PBE0-D3(BJ)//ωB97X-D3(BJ) gives the gas-phase dissociative electron attachment e⁻ + HfF2(NH2) → HfF2⁻ + NH2 (remark: not checked against measurements) a thermochemical threshold energy at 0 K of 3.61 eV.

B2GP-PLYP-D3(BJ)//ωB97X-D3(BJ) gives the gas-phase ion-pair formation e⁻ + SiH2(OtBu) → SiH2⁻ + OtBu⁺ (rearranged) + e⁻ (remark: not checked against measurements) a thermochemical threshold energy at 0 K of 8.67 eV.